Simulation summary

trigonal BaEuIrZn₆ in P3m1 was studied in PET-OMat-S (machine-learned potential) (remark: doubtful: it relaxed to a cell whose proportions differ from the given one's by over 8%), where its volume equals 21.1 Å³/atom.
Within HSE06, orthorhombic LaSeI in Pnma (remark: doubtful: the result may have an error that comes from the set-up or the analysis) is found to have a volume of 44.4 Å³/atom.
monoclinic Cd₃Zn₃SSe₅ in Cm was studied in r2SCAN, where its volume equals 25.1 Å³/atom.
Within PBEsol, orthorhombic In₃Al₂N₄As in Imm2 (+0.8% (001) biaxial strain) is found to have a volume of 15.4 Å³/atom.
cubic Sc₆In₂N in Fm-3m was studied in r2SCAN, where its volume equals 20.3 Å³/atom.
rhombohedral RhCo₂CuAl₄ in R-3m was studied in PET-OMat-S (machine-learned potential), where its volume equals 12.5 Å³/atom.
Within r2SCAN, Sr2LuBiO6 in C2/m is found to have a volume of 14.7 Å³/atom.
Mg3PdAu5Zn3 in Imm2 (+0.5% uniaxial strain along [100]) was studied in HSE06, where its volume equals 16.4 Å³/atom.
Ag2HgSnSTe3 in Cc was studied in HISS, where its volume equals 31.1 Å³/atom.
rhombohedral ordered HgS₀.₂₅Se₀.₅Te₀.₂₅ in R3m (-1.5% (10-10) biaxial strain) was studied in Stillinger-Weber (force field), where its volume equals 28.2 Å³/atom.
tetragonal ordered IrMoSi₁.₅Ge₀.₅ in P4mm was studied in PET-OMat-S (machine-learned potential), where its volume equals 14.1 Å³/atom.
Cr2NbWN4 in P3m1 was studied in r2SCAN, where its volume equals 11.2 Å³/atom.
Within r2SCAN, orthorhombic Sc₄Bi₃Se in Cmmm (P2/m configuration) is found to have a volume of 25.5 Å³/atom.
Within LDA, CsCl-type HfIr is found to have a volume of 16.8 Å³/atom.
tetragonal Ba₂Ag₄CuGe₃ in P-4m2 (+0.5% (001) biaxial strain) was studied in PET-OMAD-S (machine-learned potential), where its volume equals 21.9 Å³/atom.
monoclinic Mn₂Pd₃Ni in C2/m (uniaxial strain ε = -0.8% along [010]) was studied in r2SCAN, where its volume equals 14.2 Å³/atom.
trigonal Ti₆Y₂N in P-3m1 (P = 3 GPa) was studied in HSE06, where its volume equals 18.2 Å³/atom.
monoclinic Ba₂Au₂Zn in C2/m (-1.6% (001) biaxial strain) was studied in HSE03, where its volume equals 30.9 Å³/atom.
trigonal AlSiSb in P3m1 (-1.5% (11-20) biaxial strain) was studied in MACE-MPA-0 (machine-learned potential), where its volume equals 26.1 Å³/atom.
Within MACE-MPA-0 (machine-learned potential), monoclinic ordered Hf₀.₅Zr₁.₅NiGeSi in Cm (-3% (010) biaxial strain) is found to have a volume of 15.9 Å³/atom.
Within PBEsol, tetragonal ordered Ta₁.₅Nb₀.₅Mo in P4/mmm is found to have a volume of 16.7 Å³/atom.
tetragonal VAgZn₆ in P4/mmm was studied in BEEF-vdW, where its volume equals 15.2 Å³/atom.
Within MACE-MPA-0 (machine-learned potential), tetragonal Sn₂ZrO₄ in P4₂/mbc is found to have a volume of 17.9 Å³/atom.
Within PET-MAD-S 1.6 (machine-learned potential), tetragonal K₂CuAuCl₆ in I4/mmm is found to have a volume of 25.7 Å³/atom.